First-principles data

O2 adsorbed on hydroxylated bixbyite In2O3(111), with 3.4 bridging OH per nm², coverage 0.56 per nm², intact / HSE06-D3//r2SCAN+rVV10 (remark: not checked against measurements) / binding energy to the surface (negative if bound) -0.15 eV
the reaction SiFI* → SiF* + I* on tetragonal WSi2(112) / non-spin-polarized r2SCAN+rVV10//rev-vdW-DF2 (remark: the same calculation in rev-vdW-DF2 missed its lab check; these minima needn't be the lowest) / forward energy barrier measured from the nearest reactant-side minimum along the reaction path 0.035 eV / intrinsic reverse barrier from the local minimum adjoining the transition state on the product side 0.360 eV
hydroxylated alpha-phase Al2O3 (0001) with 15.3 × 10¹⁴ bridging OH groups per cm², Al atom (bonded to 3 Cl, and to O of the surface) of intact adsorbed AlCl3, surface coverage 0.73 nm⁻² / r2SCAN+rVV10 / smallest bonded Al–Cl distance 2.14 Å / largest bond length d(Al–Cl) 2.15 Å / bond length between adsorbate Al and surface O 1.82 Å / height above the topmost non-hydrogen atom of the adsorbate-free surface 2.1 Å
gas-phase dissociative ionization e⁻ + ZnEtF → ZnF⁺ + C2H5 + 2 e⁻ / PBE0-D3(BJ)//ωB97X-D3(BJ) (remark: not checked against measurements) / thermodynamic threshold (T = 0 K) 12.38 eV
reaction Ru(C2H5)Cp(CO)2* → Ru(C2H4)Cp(CO)2* + H* on Ru(0001) precovered with 7.5 NH per nm², surface cell area 1.59 nm² / rev-vdW-DF2 (remark: this method missed its lab check on clean surfaces' barriers) / activation barrier relative to the adsorbed reactant 0.97 eV / transition-state energy relative to the gas-phase reactant -0.86 eV / change in apparent activation energy relative to the clean surface, both measured from the gas phase 1.25 eV
the aqueous cleavage of the Si-H bond of Si(OSiH3)(SiH3)2-H (a cluster model of silicon's native oxide) by HF, 3 further explicit waters, etchant at 1 mol/L, associative path / ωB97M-V/SMD//B3LYP-D4 (remark: this method missed its lab check) / Gibbs free energy of association of the separated reactants into the reactant complex at 25 °C 31.9 kJ/mol / first transition-state Gibbs energy referenced to infinitely separated reactants (silicon–fluorine bond formation and 2 hydrogen transfers, 25 °C) 51.5 kJ/mol / ΔG(separated reactants → intermediate adduct) at 25 °C 42.4 kJ/mol / G(TS2) − G(separated reactants) for the Si–H bond-breaking and H-transfer step at 25 °C 71.5 kJ/mol / Gibbs free energy of the product complex relative to the separated reactants at 25 °C -57.2 kJ/mol
transition state of the gas-phase protolysis Rh(Me-amd)(CO)2 + CH3OH → Rh(CH3O)(CO)2 + HMe-amd, singlet path; HMe-amd: N,N'-dimethylacetamidine, Me-amd: N,N'-dimethylacetamidinate / ωB97X-D3(BJ) / magnitude of the imaginary vibrational frequency 109 cm⁻¹ / Hirshfeld charge of the first reactant fragment -0.01 e
methylated silica glass (SiCOH) with three Si atoms for every two methyl groups (simulation cell Si27C18O45H54), reaction Si-CH3 + H2 → Si-H + CH4 of one molecule with one Si-CH3 bond, attack on Si bonded to 3 O and 1 C, cleaving one 1.84 Å bond to C that carries 3 H and 1 Si, at 110°, 111° and 112° to that bond, site chosen for low TS energy / r2SCAN+rVV10 (remark: not checked against measurements; the glass is a bond-switching model) / energy of the pre-reaction complex relative to the gas-phase molecule and the bare glass -0.11 eV
Mo(110) (clean surface), ordered monolayer of the amine C8H19N (R-NH2 → RNH2*, R = octyl), 3.58 molecules per square nanometre, with 1 in the computational cell / optB88-vdW on rev-vdW-DF2 geometries (remark: this kind of calculation missed its lab check; such changes were mostly too negative; noisy by about 0.05 eV) / coating-induced work function change -2.26 eV
amorphous InGaZnO_x (In/Ga/Zn molar ratio 10/1/1), O atom (bonded to 2 In and 1 Ga; 3.95 Å from the defect) at interstitial H (charge -1; as H on metal; nearest metals In at 1.7 Å, In at 2.2 Å, Zn at 2.3 Å, Zn at 3.4 Å and In at 3.5 Å) / LAK on r2SCAN geometries (remark: such values missed their lab check; a learned potential made the glass; usually not the lowest form at this charge; includes a lasting rearrangement of the glass) / C_Q (e²qQ/h) of ¹⁷O 3.25 MHz
Cl-terminated Si(100)-(2×1) (one Cl per dimer atom), surface Si atom (bonded to Cl and Si, and to 2 F of the adsorbate; level with the adsorbate-free surface's top heavy atom) beside reacted NF3 (split into N (on Si) and 3 × F (on Si)), surface coverage 0.85 nm⁻² / r2SCAN on r2SCAN+rVV10 geometries (remark: other products may be lower) / Si Bader charge (ground state) 2.28 e / Bader charge on Si in the core-hole state, including the charge of the hole 1.97 e
gaseous SiMe3(SH)⁺, doublet, cation of: trimethyl(sulfanyl)silane / ωB97X-D3(BJ) / Si Hirshfeld charge 0.45 e / least positive Hirshfeld group charge among the methyl ligands 0.02 e / q_max (Hirshfeld, single CH3 ligand) 0.03 e / SH group Hirshfeld charge 0.48 e / unpaired spin population on silicon from Hirshfeld analysis 0.03 / minimum Hirshfeld spin population on a single methyl ligand 0.00
gas-phase oxidative addition Ir(acac)(CO)2 + N2H4 → Ir(acac)(NH2)2(CO)2, acac: acetylacetonate / PW6B95-D3(BJ)//ωB97X-D3(BJ) (remark: the same calculation in ωB97M-V missed its lab check on activation energies; spin-contaminated) / activation enthalpy at 298 K relative to the separated reactants on the singlet surface 198.5 kJ/mol
amorphous TiO2 film surface with an areal OH density of 4.1/nm², MoCl5 adsorbed, 1.46 nm² supercell / transition-state theory on rev-vdW-DF2//r2SCAN+rVV10 (remark: not checked against measurements; includes a surface proton's move; one patch of a glass that a learned potential made) / Arrhenius E_des for intact molecular desorption at 250 °C 1.09 eV / decadic logarithm of the molecular desorption rate constant in s⁻¹ at 150 °C 5.3 / decadic logarithm of the molecular desorption rate constant in s⁻¹ at 250 °C 7.8 / decadic logarithm of the molecular desorption rate constant in s⁻¹ at 350 °C 9.5 / decadic logarithm of the molecular desorption rate constant in s⁻¹ at 450 °C 10.6
gas-phase ion-pair formation e⁻ + SiH3Me → SiH2Me⁺ + H⁻ + e⁻ / B2GP-PLYP-D3(BJ)//ωB97X-D3(BJ) (remark: not checked against measurements) / thermodynamic threshold (T = 0 K) 10.62 eV
Si-terminated C54 TiSi2(010) with one adsorbed C atom per cell, cut with its top layer 0.72 Å above the next (Ti) layer, 163 Å² surface cell, with a the shortest axis and c the longest / DFT-r2SCAN (remark: the bare face reconstructs in this cell) / mean interatomic distance of bonded Si–C pairs linking added atoms and substrate 1.78 Å / mean interatomic distance of bonded Ti–C pairs linking added atoms and substrate 2.37 Å